Simulation summary

1. antipolar orthorhombic (Pbca) ZrO2 with N on 3.12% of the anion sites and compensating vacancies on 1.56% of the O sites, stress-free, Zr32O61N2 cell: DFT-PBEsol (remark: not checked against measurements) shortest pseudocubic lattice parameter 5.029 Å, second-longest pseudocubic lattice parameter 5.092 Å, longest cell edge in the pseudocubic setting 5.244 Å
2. ZrO2:Sr (Pca2₁, 3.12% cation-site substitution, 1.56% of O sites vacant for charge balance), Zr31SrO63 SQS supercell, one configuration, matched to the polar phase's (001) plane at +3% biaxial strain, own lowest-energy orientation: DFT-r2SCAN (remark: not checked against measurements) shortest pseudocubic lattice parameter 4.998 Å, second-longest pseudocubic lattice parameter 5.230 Å, longest cell edge in the pseudocubic setting 5.456 Å
3. P21/c monoclinic phase of Hf0.5Zr0.5O2 with Sm dopants at 6.25% of cation sites and charge-neutralizing O vacancies at 1.56% of sites, fully relaxed, single Hf15Zr15Sm2O63 SQS: r2SCAN+rVV10 (remark: not checked against measurements) shortest pseudocubic lattice parameter 5.159 Å, second-longest pseudocubic lattice parameter 5.214 Å, longest cell edge in the pseudocubic setting 5.321 Å
4. P21/c monoclinic phase of HfO2 with Tm dopants at 12.5% of cation sites and charge-neutralizing O vacancies at 3.12% of sites, fully relaxed, single Hf28Tm4O62 SQS: DFT-HSE06 (remark: not checked against measurements) shortest pseudocubic lattice parameter 5.169 Å, second-longest pseudocubic lattice parameter 5.194 Å, longest cell edge in the pseudocubic setting 5.324 Å
5. Lu-doped, O-deficient tetragonal Hf0.5Zr0.5O2 (P42/nmc) with Lu on 18.8% of cation sites and compensating vacancies on 4.69% of O sites, fully relaxed, single Hf13Zr13Lu6O61 SQS: DFT-HSE06 (remark: not checked against measurements; the tetragonal cell is distorted, and is tetragonal only on average; nearer to cubic than to tetragonal) shortest pseudocubic lattice parameter 5.115 Å, second-longest pseudocubic lattice parameter 5.133 Å, longest cell edge in the pseudocubic setting 5.142 Å
6. antipolar orthorhombic (Pbca) HfO2 with Sc on 12.5% of the cation sites and Ta on 12.5% of the cation sites, stress-free, one quasi-random Hf24Sc4Ta4O64 cell: DFT-r2SCAN (remark: not checked against measurements) shortest pseudocubic lattice parameter 4.982 Å, second-longest pseudocubic lattice parameter 5.045 Å, longest cell edge in the pseudocubic setting 5.207 Å
7. monoclinic (P21/c) HfO2 with Ce on 12.5% of the cation sites, clamped to the polar phase's (111) plane at +2% biaxial strain, in its own lowest orientation, one quasi-random Hf28Ce4O64 cell: r2SCAN+rVV10 (remark: not checked against measurements) shortest pseudocubic lattice parameter 5.002 Å, second-longest pseudocubic lattice parameter 5.140 Å, longest cell edge in the pseudocubic setting 5.343 Å
8. tetragonal (P42/nmc) Hf0.5Zr0.5O2 co-doped with Gd on 3.12% and Ga on 3.12% of the cation sites, with compensating vacancies on 1.56% of the O sites, fully relaxed, single Hf15Zr15GdGaO63 SQS: DFT-PBEsol (remark: not checked against measurements) shortest pseudocubic lattice parameter 5.071 Å, second-longest pseudocubic lattice parameter 5.072 Å, longest cell edge in the pseudocubic setting 5.174 Å